Computed values

the second transition state in the aqueous oxidation of the Si-H bond of Si(SiH3)3-H (a cluster model of silicon) by HO2⁻, 2 further explicit waters, etchant at 1 mol/L, multistep oxidation; at this point: H-O forms, Si-H breaks, O-O breaks and H transfer / B3LYP-D4/C-PCM / Si-H bond distance (bond to the leaving group) 1.600 Å / absolute value of the imaginary frequency 694 cm-1
the reactant complex of the gas-phase silylation WH2Cp2 + Si2Cl6 → WH(SiCl3)Cp2 + SiHCl3, singlet / ωB97X-D3(BJ) / Si–H distance (bond formed in the reaction) 2.93 Å / MBO of the Si–H bond that forms in the reaction 0.03
SiH₃F + H₂ → SiH₄ + HF (gas-phase protonolysis) / ωB97X-D3(BJ) / r_Si–H (new bond in product 1) 1.48 Å / Mayer bond order (MBO) of the newly formed Si–H bond in the first product 0.96 / Hirshfeld charge of Si in the first product 0.29 e / new H–F bond length in the second product 0.93 Å / Mayer bond order of the second product's new hydrogen–fluorine bond 0.97
the gas-phase ligand exchange SiHF3 + AlH3 → SiH2F2 + AlH2F / ωB97X-D3(BJ) / r_Si–H (new bond in product 1) 1.47 Å / Mayer bond order (MBO) of the newly formed Si–H bond in the first product 0.95 / Hirshfeld charge of Si in the first product 0.53 e / new Al–F bond length in the second product 1.66 Å / Mayer bond order of the second product's new aluminum–fluorine bond 1.08 / q_Hirshfeld(Al) in product 2 0.61 e
SiH₂I₂ + HN(CH₃)₂ → SiHI₂N(CH₃)₂ + H₂ (gas-phase protonolysis) / ωB97X-D3(BJ) / first reactant's reacting Si–H bond length 1.48 Å / Mayer's bond order for the reacting silicon-hydrogen bond in the first-listed reactant 0.94 / Hirshfeld charge q_Si in reactant 1 0.24 e / H–N interatomic distance for the bond undergoing reaction in the second reactant 1.01 Å / Mayer bond order in reactant 2 of the H–N bond involved in the reaction 0.98
the first transition state in the aqueous cleavage of the Si-H bond of Si(OH)3-H by HF2⁻ with NH4⁺, 3 further explicit waters, etchant at 1 mol/L, its parts already together, associative path; at this point: Si-F forms / B3LYP-D4/C-PCM / Si-H bond distance (bond to the leaving group) 1.466 Å / absolute value of the imaginary frequency 151 cm-1 / forming Si–F bond distance 2.259 Å / bond angle between the attacking and departing groups 79 deg
second intermediate in the aqueous cleavage of the Si-H bond of SiH-H on an edge of a ten-atom cage cut from silicon and capped with H, as on a (100) face (a cluster model of silicon) by OH⁻ with N(CH3)4⁺, 3 further explicit waters, etchant at 1 mol/L, its parts already together, associative path; at this point: with the bond broken and a new group on the center / B3LYP-D4/C-PCM / Si-H bond distance (bond to the leaving group) 3.471 Å / d(Si–O) of the new bond 1.652 Å / ∠(new bond, bond to LG) 35 deg
fourth intermediate in the aqueous cleavage of the Si-H bond of SiH(NH2)2-H (a cluster model of hydrogen-rich nitride or polysilazane) by water, 3 further explicit waters, in pure water, associative path; at this point: adduct / B3LYP-D4/C-PCM / Si-H bond distance (bond to the leaving group) 1.511 Å